Simulation summary

r2SCAN meta-GGA predicts that P at the Σ13 (431)[-111] STGB in bcc Mo (substituting for Mo 2.3 Å from the boundary plane, one solute atom per 1.01 nm²) (remark: this method missed its lab check) has a segregation energy from a substitutional site in bulk Mo (negative if bound) of -0.73 eV.